Calculated properties

Compound; Space group; System; Functional; Volume [Å³/atom]
Pb3SSe2; P-3m1; +0.75% biaxial strain in the (0001) plane; DFT (r2SCAN); 28.7
IrCuNi2Al4; R-3m; -; DFT (r2SCAN); 12.5
KNaBeGeI6; R3; -; DFT-PBEsol; 39.0
AgAlSiO4; I-4; -; DFT (LDA); 12.9